Computed values

| compound | symmetry | method | result |
|---|---|---|---|
| In3Mg3Pt | P6_3/mmc, #194 | r2SCAN | permittivity at 633 nm (ε1) -17; permittivity at 633 nm (ε2) 28 |
| Ni2Si2Zr | I4/mmm, #139 | r2SCAN | elastic constant (C11) 282 GPa; elastic constant (C12) 108 GPa; elastic constant (C13) 148 GPa; elastic constant (C33) 293 GPa; elastic constant (C44) 106 GPa; elastic constant (C66) 93.4 GPa |
| Cr5B2As | I4/mcm | r2SCAN | net moment 0.00 μB/atom |
| F5InNaRb | C2/c, #15 | HSE06 | computed band gap 7.19 eV |